When MnNiP in P-62m is calculated with r2SCAN, the mean on site force constant (Mn) is 119 N/m, the mean on site force constant (Ni) is 147 N/m and the mean on site force constant (P) is 184 N/m.

We ran HSE06 + SOC on mobile holes (h⁺) in rubidium phosphinate in Pnma (remark: The holes are so heavy that they may hop rather than move in bands, which the calculation assumes) and found that its highest power factor over relaxation time (300 K) is 14 ×10¹⁰ W/(m K² s), its highest power factor over relaxation time (600 K) is 15 ×10¹⁰ W/(m K² s) and its highest power factor over relaxation time (900 K) is 14 ×10¹⁰ W/(m K² s).